crystal	case	functional	remark	molecular adsorption energy (negative if bound) [eV]
bare W(110)	MoCl5 adsorbed on a full inhibitor layer of HCOOH (bound by HCOOH → CHO2* + ½ H2; 7.4 per nm²), less one molecule per cell,, 1.48 nm² cell	r2SCAN+rVV10	not checked against measurements	-2.30